* ordered KLiSe0.5Te0.5 [#99], +2.4% [110] uniaxial strain: DFT-r2SCAN (remark: without LO-TO splitting) top zone-centre optical mode 344 1/cm
* Pd3Ca2Ge [#166]: DFT-PBEsol bulk resistivity at room temperature 12.6 micro-ohm cm